{"compound": "Si0.5Ge0.5(100)-(2×1), with one H on each dimer atom", "system": "etch step (*Ge)2(*GeH)SiF + HF(g) → (*Ge)2SiF2 + *GeH2 (HF breaking the Si-Ge dimer bond), at a site where one Si atom starts bonded to F at 1.61, Ge at 2.38, Ge at 2.39, Ge at 2.45 Å, 1.22 nm² cell", "method": "transition-state theory on rev-vdW-DF2//r2SCAN+rVV10", "remark": "r2SCAN+rVV10 missed its lab check on barriers; one random arrangement of the alloy", "log10 of the pseudo-first-order rate constant in s⁻¹ per free site, from the gas at 1 Torr and 25 °C": -12.9, "log10 of the pseudo-first-order rate constant in s⁻¹ per free site, from the gas at 1 Torr and 250 °C": -6.0, "log10 of the pseudo-first-order rate constant in s⁻¹ per free site, from the gas at 1 Torr and 600 °C": -2.2, "log10 of the surface reaction rate constant in s⁻¹ at 25 °C, from the adsorbed state": -7.4, "log10 of the surface reaction rate constant in s⁻¹ at 250 °C, from the adsorbed state": 1.0}
{"compound": "hydroxylated α-cristobalite SiO2(101) (4.9 OH/nm², single silanols)", "system": "etch step (*O)2(*S)SiF + CH3F(g) → (*O)2SiF2 + *S(CH3) (CH3F breaking the Si-S back bond; S in place of one of the site's O neighbours), lateral cell size: 1.63 nm²", "method": "transition-state theory on r2SCAN+rVV10", "remark": "this method missed its lab check on barriers", "common logarithm of the rate in s⁻¹ per empty site for crossing the barrier from the gas at 1 Torr and 25 °C": -22.2, "common logarithm of the rate in s⁻¹ per empty site for crossing the barrier from the gas at 1 Torr and 250 °C": -12.0, "common logarithm of the rate in s⁻¹ per empty site for crossing the barrier from the gas at 1 Torr and 600 °C": -6.3, "log10 k (k in s⁻¹, reaction from the adsorbed state, 25 °C)": -18.9, "log10 k (k in s⁻¹, reaction from the adsorbed state, 250 °C)": -6.2, "log10 k (k in s⁻¹, reaction from the adsorbed state, 600 °C)": 0.6}
{"compound": "(111) surface of silicon with one H atop every top-layer Si atom", "system": "etch step I2(g) → I (on its neighbour I) + I (on the site's own Ge), with the surface's Ge-I parted, which frees I2 (the first reaction of I2 near the Ge-Si back bond of (*Si)GeI3), in-plane supercell area: 1.15 nm2", "method": "transition-state theory on rev-vdW-DF2//r2SCAN+rVV10", "remark": "r2SCAN+rVV10 missed its lab check on barriers; another bond may react more easily", "log10 of the pseudo-first-order rate constant in s⁻¹ per free site, from the gas at 1 Torr and 25 °C": -3.4, "log10 of the pseudo-first-order rate constant in s⁻¹ per free site, from the gas at 1 Torr and 250 °C": -1.0, "log10 of the pseudo-first-order rate constant in s⁻¹ per free site, from the gas at 1 Torr and 600 °C": 0.4, "log10 of the surface reaction rate constant in s⁻¹ at 25 °C, from the adsorbed state": -1.9, "log10 of the surface reaction rate constant in s⁻¹ at 250 °C, from the adsorbed state": 4.3, "log10 of the surface reaction rate constant in s⁻¹ at 600 °C, from the adsorbed state": 7.6}
{"compound": "otherwise H-covered Ge(001)-2×1", "system": "reaction SiCl4(g) → SiCl3* + Cl* (dissociative adsorption) at the two atoms of one dimer (bare Ge and bare Ge), 2.56 nm² cell", "method": "transition-state theory on r2SCAN+rVV10", "remark": "this method missed its lab check on barriers", "lg(r/s⁻¹) per free surface site, gas → TS, 1 Torr, 300 °C": 0.2, "lg(r/s⁻¹) per free surface site, gas → TS, 1 Torr, 400 °C": 0.4, "lg(r/s⁻¹) per free surface site, gas → TS, 1 Torr, 500 °C": 0.6, "log10 of the surface reaction rate constant in s⁻¹, starting from the adsorbed state, at 300 °C": 7.6, "log10 of the surface reaction rate constant in s⁻¹, starting from the adsorbed state, at 400 °C": 8.3, "log10 of the surface reaction rate constant in s⁻¹, starting from the adsorbed state, at 500 °C": 8.8}
{"compound": "hydrogen-covered (000-1) face of 4H-SiC with bilayer-high surface steps", "system": "reaction SiHCl(g) + H* → SiH2Cl* (insertion in a surface bond) at a surface Si atom at a step's edge, 2.62 nm² simulation cell", "method": "transition-state theory on ωB97M-V//r2SCAN+rVV10 with a CCSD(T) cluster correction", "remark": "not checked against measurements", "lg(r/s⁻¹) per free surface site, gas → TS, 1 Torr, 1100 °C": 2.2, "lg(r/s⁻¹) per free surface site, gas → TS, 1 Torr, 1350 °C": 2.3, "lg(r/s⁻¹) per free surface site, gas → TS, 1 Torr, 1600 °C": 2.3, "log10 of the surface reaction rate constant in s⁻¹, starting from the adsorbed state, at 1100 °C": 10.3, "log10 of the surface reaction rate constant in s⁻¹, starting from the adsorbed state, at 1350 °C": 10.6, "log10 of the surface reaction rate constant in s⁻¹, starting from the adsorbed state, at 1600 °C": 10.8}